Computed values

formula; symmetry; case; method; remark; result; measured
GeSb2S2Te2; R3m; free-standing 2D crystal, 1 monolayer; HSE06; doubtful; electron affinity (EA) 5.91 eV; -
ordered TiSi0.5Ge0.5; Pmma; -; LDA; -; density of states within about 0.4 eV of the Fermi energy 0.658 states/eV per atom; -
TiNbN2; P3m1; -; SevenNet-l3i5 (machine-learned potential); -; atomic volume 12.9 A^3/atom; -
corundum-type In2O3; R-3c; (0001) surface, 12.1 Å film; PBEsol; -; electron affinity (EA) 5.13 eV; In2O3 (Ia-3): electron affinity 4.5 eV
InGaTe5; I-4; -; LDA+SOC; doubtful; me* 0.18 m_0; -
ordered Ta0.5Nb0.5As2(010) surface; Cm; 8.4-Å-thick slab; HSE06; doubtful; work function φ 4.68 eV; -
scheelite-type CaSeO4; -; neutral Se vacancy, 24-atom supercell; r2SCAN; -; "total magnetization of the cell 2 μ_B; highest spin magnetic moment among all atomic sites 0.371 μ_B"; -
CrPS4; -; free-standing 2D crystal; PBEsol; -; highest spin magnetic moment among all atomic sites 2.761 μ_B; -